Computed values

formula & symmetry & case & theory & remark & result \\
\hline
In₂Ni & Fm-3m, No. 225 & -1% biaxial strain in the (001) plane & WC & - & cell volume per atom 19.1 Å³ per atom \\
PbMoF6 & R-3m & on the lattice of BaMoF6 & LDA+SOC & - & net spin moment 0.25 μ_B/atom \\
Ca2SnTe3 & P-3m1 & - & r2SCAN & - & cell volume per atom 32.8 Å³ per atom \\
AsBi₂PSe₈ & P1, No. 1 & - & LDA & doubtful & cell volume per atom 25.6 Å³ per atom \\
AgLaO₂ & P6₃/mmc, No. 194 & - & r2SCAN & - & cell volume per atom 16.1 Å³ per atom \\
AlCoLa & C2/m, No. 12 & - & PBEsol & - & D(E) averaged from about 0.2 eV below to about 0.2 eV above EF 0.695 states/eV per atom; orientationally averaged ρλ figure of merit 18.70 10⁻¹⁶ Ω m² \\
CuGaMgPd & F-43m, No. 216 & - & GAM & - & D(E) averaged from about 0.2 eV below to about 0.2 eV above EF 0.308 states/eV per atom; ⟨vF⟩ 10.85 10⁵ m/s; polycrystalline shear modulus in the Voigt-Reuss-Hill approximation 47.63 GPa; Young's modulus E in the Hill approximation 122.6 GPa; C11 122.7 GPa; C12 82.47 GPa \\
Cs₂F₆Ti & P-3m1, No. 164 & - & DD-r²SCANH & - & calculated bandgap 10.09 eV \\
TaZrN2 & P-62m & on the lattice of TaNbN2 & rMS-RPBEl & - & D(E) averaged from about 0.4 eV below to about 0.4 eV above EF 0.453 states/eV per atom \\
MnO₃Si & Pmma, No. 51 & on the lattice of CuSiO3 & HSE06 & - & net spin moment 1.00 μ_B/atom \\
LiO₈ & C2/m, No. 12 & - & HSE06+D3(BJ) & - & calculated bandgap 0.00 eV \\
CaMn2Si2N & I4/mmm & - & HSE06 & not the ground state; doubtful & bulk modulus K 74 GPa \\